First-principles data

Cs3RbAu2P2 in Pm
functional: r²SCAN+SOC
me*: 0.42 m0

Al3PAs2 in Imm2, No. 44
functional: mBJ
remark: doubtful
me*: 0.36 m0

BaZrAs2O8 in P-3m1, No. 164
functional: PBEsol
me*: 0.61 m0

Zn3AsClI2 in Pm, No. 6
functional: r2SCAN
me*: 0.21 m0

GaAl6BN8 in F-43m, No. 216
functional: WC
me*: 0.42 m0

CsZnSb in P-6m2, No. 187
functional: LAK
me*: 0.07 m0

Sr3Y2Ag2O5Se2 in I4/mmm
functional: TASK
me*: 0.47 m0

BeHgCdSe3 in Imm2
functional: LMBJ
me*: 0.16 m0